r2SCAN run on Cd2SnSiP4 (I-4) finished: shear modulus μ = 36 GPa, E = 93 GPa
r2SCAN run on KNaSr4Ti4Ta2N12 (P4/nmm) finished: shear modulus μ = 52 GPa, E = 135 GPa
r2SCAN run on Mg5Ti2Nb2C3O6 (P63/mmc, hexagonal) finished: shear modulus μ = 142 GPa, E = 346 GPa
r2SCAN run on GeWO4 (P21/c, monoclinic) finished: shear modulus μ = 38 GPa, E = 97 GPa